Computed values

Compound, Space group, Theory, Result
Rb2VTeSe2, C2/m, r²SCAN+rVV10, mean Bader charge on rubidium atoms 0.81 e; mean Bader charge on vanadium atoms 1.31 e; mean Bader charge on tellurium atoms -0.93 e; mean Bader charge on selenium atoms -1.00 e
yttrium scandate (YScO3), Ibca, r2SCAN, mean Bader charge on yttrium atoms 2.20 e; mean Bader charge on scandium atoms 2.10 e; mean Bader charge on oxygen atoms -1.43 e
ZrVFe, Imma, r2SCAN, mean Bader charge on zirconium atoms 1.20 e; mean Bader charge on vanadium atoms 0.02 e; mean Bader charge on iron atoms -1.23 e
alpha-BaCu4S3, -, r2SCAN, mean Bader charge on barium atoms 1.46 e; mean Bader charge on copper atoms 0.40 e; mean Bader charge on sulfur atoms -1.02 e
YVB4, P6/mmm, r2SCAN, mean Bader charge on yttrium atoms 1.40 e; mean Bader charge on vanadium atoms 1.39 e; mean Bader charge on boron atoms -0.70 e
BiAuO3, Pbcm, r2SCAN, mean Bader charge on bismuth atoms 2.00 e; mean Bader charge on gold atoms 1.14 e; mean Bader charge on oxygen atoms -1.05 e
RbNaAg2Se2, P-3m1, r²SCAN+rVV10, mean Bader charge on rubidium atoms 0.78 e; mean Bader charge on sodium atoms 0.84 e; mean Bader charge on silver atoms 0.14 e; mean Bader charge on selenium atoms -0.95 e
RhPd2Cu, P4/mmm, r2SCAN, mean Bader charge on rhodium atoms 0.09 e; mean Bader charge on palladium atoms -0.16 e; mean Bader charge on copper atoms 0.23 e
Hf2Ti4Ga3N3, C2/c, r2SCAN, mean Bader charge on hafnium atoms 1.61 e; mean Bader charge on titanium atoms 1.44 e; mean Bader charge on gallium atoms -1.06 e; mean Bader charge on nitrogen atoms -1.94 e
YNiSiN, P4/nmm, r2SCAN, mean Bader charge on yttrium atoms 1.92 e; mean Bader charge on nickel atoms -0.60 e; mean Bader charge on silicon atoms 0.86 e; mean Bader charge on nitrogen atoms -2.18 e
ThTe2I2, C2/m, r²SCAN+rVV10, mean Bader charge on thorium atoms 2.07 e; mean Bader charge on tellurium atoms -0.45 e; mean Bader charge on iodine atoms -0.59 e
Rb2Pb4O7, P-1, r2SCAN, mean Bader charge on rubidium atoms 0.85 e; mean Bader charge on lead atoms 1.64 e; mean Bader charge on oxygen atoms -1.18 e
silver indium sulfide (AgInS2), R-3m, r2SCAN, mean Bader charge on silver atoms 0.53 e; mean Bader charge on indium atoms 1.42 e; mean Bader charge on sulfur atoms -0.98 e
YCl3·6H2O, P2/c, r²SCAN+rVV10, mean Bader charge on yttrium atoms 2.34 e; mean Bader charge on oxygen atoms -1.25 e; mean Bader charge on hydrogen atoms 0.62 e; mean Bader charge on chlorine atoms -0.75 e
Ca8PtIn2, C2/m, r2SCAN, mean Bader charge on calcium atoms 1.20 e; mean Bader charge on platinum atoms -3.58 e; mean Bader charge on indium atoms -3.00 e
C9H4MnN2O4, P21/c, r²SCAN+rVV10, mean Bader charge on manganese atoms 1.56 e; mean Bader charge on carbon atoms 0.59 e; mean Bader charge on oxygen atoms -1.29 e; mean Bader charge on nitrogen atoms -1.35 e; mean Bader charge on hydrogen atoms 0.24 e